| crystal | system | method | remark | result |
|---|---|---|---|---|
| HNMe2 adsorbed on bare NiAl(110) | coverage 1.08 per nm², intact | rev-vdW-DF2 | - | shortest N-Al bond length between adsorbate and surface 2.13 Å |
| MeNH2 adsorbed on amorphous Al2O3 with 7.2 OH per nm² | associative (non-dissociative) adsorption at 0.90 nm⁻² | r2SCAN+rVV10 | one small patch, and a learned potential made the glass; the surface is metastable, as it has a lower form | shortest N-Al bond length between adsorbate and surface 2.03 Å; largest adsorption-induced change in C-N bond length 0.020 Å; largest adsorption-induced change in C-H bond length -0.009 Å; largest adsorption-induced change in N-H bond length 0.005 Å |
| NH2 on Al/Rh-terminated RhAl(110) | - | rev-vdW-DF2 | - | minimum adsorbate–surface N–Al distance 1.92 Å; minimum adsorbate–surface N–Rh distance 2.22 Å; N–H bond length in the adsorbate 1.02 Å |